According to PBEsol+SOC, the (10-10) surface of CeNiZn in P-62m (5.9 Å film) has a surface energy of 1.62 J m-2. At the r2SCAN level, a neutral Hf-site vacancy (site 2 of 3) in Hf$_5$TiN$_6$ in P2/m, #10 (24-atom simulation cell) shows a mean outward NN displacement Δr around the defect of 0.102 angstrom and a maximum host-atom displacement Δr$_{max}$ of 0.112 angstrom.